Calculated properties

Task: estimate the r2SCAN on HSE06 geometries result for Re replacing Si (Re_Si) in 4H-silicon carbide (4H polytype, charge 0, spin 1/2, on the hexagonal site of Si, about Cs symmetry, nucleus: Si with 4 C at 1.88 to 1.90 Å, 3.12 Å from the atom with the most spin, mean of 2 alike) (remark: a mean over unlike nuclei or directions; the isotropic part lacks core polarization).
Answer: ²⁹Si Fermi contact term -10.6 MHz and ²⁹Si dipolar hyperfine coupling T (A∥ = a_iso + 2T) -1.43 MHz

Task: estimate the PBEsol on HSE06 geometries result for a Te–B defect pair (Te_Si–B_Si) in silicon-I (charge 0, spin 1/2, about Cs symmetry, nucleus: Si with 4 Si at 2.36 Å, 4.5 Å from the atom with the most spin) (remark: the cell is far too small for this state; sensitive to the k-mesh; the isotropic part lacks core polarization).
Answer: ²⁹Si Fermi contact term -20.7 MHz and ²⁹Si dipolar hyperfine coupling T (A∥ = a_iso + 2T) 0.08 MHz